First-principles data

| compound | symmetry | case | method | ionisation energy [eV] |
|---|---|---|---|---|
| monoclinic K2CdSnS4 | C2 | (100) surface, 14.2 Å thin film | mBEEF | 6.11 |
| Hf2SnS5Se | Cm | sheet, 1 layer | r2SCAN+D3(BJ) | 6.57 |